crystal & system & functional & remark & nuclear quadrupole coupling constant C_Q of ⁶⁷Zn [MHz] \\
\hline
amorphous InGaZnO4 & Zn atom (bonded to 5 O; to 4 O without the defect; 3.78 Å from the defect) at interstitial H (charge -1; as a hydroxyl; nearest metals Zn at 2.3 Å, Ga at 2.4 Å, Zn at 2.6 Å, Ga at 2.7 Å and Zn at 2.7 Å) & LAK on r2SCAN geometries & such values missed their lab check; a learned potential made the glass; the structure isn't a minimum in HSE06; it may ionize in a larger cell; metals trap two of the electrons, and in HSE06 such forms are almost never as stable as charge +1; includes a lasting rearrangement of the glass & -20.9 \\